With GGA-PBEsol, we obtain for palladium at the Σ3 (112)[1-10] symmetric tilt grain boundary in fcc rhodium (one impurity atom per 0.71 nm²) (remark: only its sign in r2SCAN was checked against measurements) a Rice-Wang change in the work of separation per solute atom (negative if embrittling) (solute at its most stable site on either fracture surface) of -0.51 eV.
Calculations on Se segregated at the Σ9 (114)[1-10] symmetric tilt grain boundary in bcc Mo (one impurity atom per 0.84 nm²) with r²SCAN (remark: only its sign was checked against measurements) yield a Rice-Wang change in the work of separation per solute atom (negative if embrittling) (solute left where the cleavage finds it) of -2.73 eV and a change in the work of separation per area (solute left where the cleavage finds it) of -0.52 J/m².